Within HSE06, Br$_{\mathrm{O}}$ in ferroelectric orthorhombic hafnium oxide (Wyckoff 4a site, coordinated by 3 Hf and 1 O, mean neighbour distance 2.21 Å) (remark: this charge state isn't settled) is found to have a minimum Br–Hf interatomic distance in charge state -3 of 2.48 Å, an off-center displacement of Br (charge state -3) of 0.32 Å, a minimum Br–Hf interatomic distance in charge state -4 of 2.49 Å, an off-center displacement of Br (charge state -4) of 0.30 Å, a minimum Br–Hf interatomic distance in charge state -5 of 2.47 Å and an off-center displacement of Br (charge state -5) of 0.24 Å.